DFT results

trigonal RbAu₃S₂ (space group P3̄m1) was studied in GGA-PBEsol, where its directional harmonic mean hole mass ⟨1/m_h*⟩⁻¹ equals 0.382 m_e, its Voigt–Reuss–Hill shear modulus equals 6.06 GPa, its polycrystalline Young's modulus (Hill) equals 15.88 GPa, its c11 equals 27.47 GPa and its c12 equals 15.20 GPa.
Within GGA-PBEsol, Al4GeSb2Te (space group I-42m) is found to have a directional harmonic mean hole mass ⟨1/m_h*⟩⁻¹ of 0.185 m_e, a Voigt–Reuss–Hill shear modulus of 28.72 GPa, a polycrystalline Young's modulus (Hill) of 73.08 GPa, a c11 of 79.56 GPa, a c12 of 40.52 GPa and a c13 of 40.16 GPa.
rhombohedral NaLiAl₂O₄ (space group R3̄m) ((1+1) SL) was studied in GGA-PBEsol, where its directional harmonic mean hole mass ⟨1/m_h*⟩⁻¹ equals 2.071 m_e, its Voigt–Reuss–Hill shear modulus equals 103.3 GPa, its polycrystalline Young's modulus (Hill) equals 250.5 GPa, its c11 equals 366.0 GPa, its c12 equals 92.91 GPa and its c13 equals 38.36 GPa.
Within r²SCAN+D3(BJ), monoclinic MgCd₄Te₂S₃ (space group Cm) is found to have a directional harmonic mean hole mass ⟨1/m_h*⟩⁻¹ of 0.383 m_e.
Cs3KH4 (space group Pm-3m) was studied in r²SCAN+D3(BJ), where its directional harmonic mean hole mass ⟨1/m_h*⟩⁻¹ equals 0.671 m_e and its Γ-point frequency of the computational cell's topmost phonon branch equals 571.8 cm-1.
Within r²SCAN, CsZnInBr6 (space group P312) (remark: doubtful) is found to have a directional harmonic mean hole mass ⟨1/m_h*⟩⁻¹ of 1.629 m_e.
Ca3CdO4 (space group Pmmm) was studied in HSE (remark: doubtful), where its directional harmonic mean hole mass ⟨1/m_h*⟩⁻¹ equals 1.028 m_e.
Within SCAN, trigonal MgCd₃Zn₂Se₆ (space group P3m1) is found to have a directional harmonic mean hole mass ⟨1/m_h*⟩⁻¹ of 0.371 m_e.
orthorhombic InTiF₅ (space group Imm2) was studied in r²SCAN+SOC, where its directional harmonic mean hole mass ⟨1/m_h*⟩⁻¹ equals 0.919 m_e.
Within LAK, LiVTe2 (space group P63/mmc) (remark: doubtful: the gap is so narrow that the bands may be inverted) is found to have a directional harmonic mean hole mass ⟨1/m_h*⟩⁻¹ of 1.454 m_e.
Within r²SCAN, monoclinic Mg₂Bi₂S₄IBr (space group Cm) (remark: doubtful) is found to have a directional harmonic mean hole mass ⟨1/m_h*⟩⁻¹ of 0.985 m_e.
Na2HgGeSSe3 (space group Cm) was studied in r²SCAN (remark: doubtful), where its directional harmonic mean hole mass ⟨1/m_h*⟩⁻¹ equals 1.002 m_e.
monoclinic Hg₂Zn₂Se₃Te (space group Pm) was studied in mBJ, where its directional harmonic mean hole mass ⟨1/m_h*⟩⁻¹ equals 0.276 m_e.
Within GGA-PBEsol, rhombohedral HgPbCl₆ (space group R3̄) (remark: doubtful: two programs disagree under PBEsol) is found to have a directional harmonic mean hole mass ⟨1/m_h*⟩⁻¹ of 1.977 m_e.
Within GGA-PBEsol, orthorhombic NaKAuP (space group Ama2) is found to have a directional harmonic mean hole mass ⟨1/m_h*⟩⁻¹ of 0.661 m_e.
triclinic In₂AlGa₃Sb₆ (space group P1) was studied in r²SCAN+D3(BJ), where its directional harmonic mean hole mass ⟨1/m_h*⟩⁻¹ equals 0.069 m_e.
trigonal ScInPbCl₆ (space group P312) was studied in GGA-PBEsol (remark: doubtful), where its directional harmonic mean hole mass ⟨1/m_h*⟩⁻¹ equals 1.639 m_e.
Within r²SCAN, tetragonal Cs₂SeF₂Cl₄ (space group I4/mmm) is found to have a directional harmonic mean hole mass ⟨1/m_h*⟩⁻¹ of 1.849 m_e.
rhombohedral K₃Na₃SbAs₂H₃ (space group R3) was studied in SOGGA, where its directional harmonic mean hole mass ⟨1/m_h*⟩⁻¹ equals 0.771 m_e.
Within r²SCAN+rVV10, orthorhombic PbGe₃O₈ (space group Cmmm) is found to have a directional harmonic mean hole mass ⟨1/m_h*⟩⁻¹ of 1.475 m_e.
Within rSCAN, AlPS4 (space group I-4) (remark: doubtful) is found to have a directional harmonic mean hole mass ⟨1/m_h*⟩⁻¹ of 1.033 m_e.
K2ScSbS4 (space group P2/m) was studied in LDA, where its directional harmonic mean hole mass ⟨1/m_h*⟩⁻¹ equals 0.601 m_e.
hexagonal ScLuO₃ (space group P6̄m2) was studied in GGA-PBEsol, where its directional harmonic mean hole mass ⟨1/m_h*⟩⁻¹ equals 1.941 m_e, its Voigt–Reuss–Hill shear modulus equals 60.24 GPa, its polycrystalline Young's modulus (Hill) equals 157.5 GPa, its c11 equals 198.1 GPa and its c12 equals 110.1 GPa.
hexagonal SrHOI (space group P6₃mc) was studied in GGA-PBEsol, where its directional harmonic mean hole mass ⟨1/m_h*⟩⁻¹ equals 0.797 m_e, its Voigt–Reuss–Hill shear modulus equals 13.51 GPa, its polycrystalline Young's modulus (Hill) equals 35.78 GPa, its c11 equals 60.74 GPa and its c12 equals 27.36 GPa.